DFT results

With PET-OMat-S+D3(BJ) (machine-learned potential), we obtain for In4AlP3Sb2 (Cm) a shear modulus (Hill average) of 26.71 GPa and a Young's modulus (Hill average) of 68.95 GPa.

With MACE-MPA-0 (machine-learned potential), we obtain for MnFe2PtNi8 (Pmmm) a shear modulus (Hill average) of 100.8 GPa, a Young's modulus (Hill average) of 259.5 GPa, a Poisson's ratio (Hill average) of 0.287, a longitudinal speed of sound in a polycrystal of 5.862 km/s, a transverse speed of sound in a polycrystal of 3.203 km/s and an elastic Debye temperature of 468.4 K.

Calculations on TaMo7N8 (P3m1) with MACE-MPA-0 (machine-learned potential) yield a shear modulus (Hill average) of 164.5 GPa, a Young's modulus (Hill average) of 430.0 GPa, an elastic constant C11 of 523.6 GPa, an elastic constant C12 of 221.0 GPa, an elastic constant C13 of 291.0 GPa and an elastic constant C33 of 776.5 GPa.

With SevenNet-0+D3(BJ) (machine-learned potential), we obtain for Cu2ScAlO4 (C2/m) a shear modulus (Hill average) of 54.17 GPa, a Young's modulus (Hill average) of 144.3 GPa, a Poisson's ratio (Hill average) of 0.332, a longitudinal speed of sound in a polycrystal of 6.695 km/s, a transverse speed of sound in a polycrystal of 3.356 km/s and an elastic Debye temperature of 498.7 K.

Calculations on L11 PtAg (R-3m) with PET-OMat-S (machine-learned potential) yield a shear modulus (Hill average) of 55.62 GPa, a Young's modulus (Hill average) of 149.4 GPa, an energy relative to the P63/mmc structure of -5.95 meV/atom, a Poisson's ratio (Hill average) of 0.343, a longitudinal speed of sound in a polycrystal of 3.896 km/s and a transverse speed of sound in a polycrystal of 1.904 km/s.

Calculations on SrMg2N2 (P4mm) with PBEsol yield a shear modulus (Hill average) of 30.40 GPa, a Young's modulus (Hill average) of 80.64 GPa, an elastic constant C11 of 181.5 GPa, an elastic constant C12 of 14.18 GPa and an elastic constant C13 of 39.55 GPa.

Calculations on InGaN2 (P3m1) with PET-OMat-S+D3(BJ) (machine-learned potential) yield a shear modulus (Hill average) of 76.64 GPa, a Young's modulus (Hill average) of 195.1 GPa, an elastic constant C11 of 247.2 GPa, an elastic constant C12 of 92.16 GPa, an elastic constant C13 of 78.68 GPa and an elastic constant C33 of 298.7 GPa.

With r2SCAN, we obtain for CaMg2Sb2 (P-3m1) a shear modulus (Hill average) of 29.48 GPa, a Young's modulus (Hill average) of 72.21 GPa, an elastic constant C11 of 87.08 GPa, an elastic constant C12 of 29.39 GPa and an elastic constant C13 of 21.84 GPa.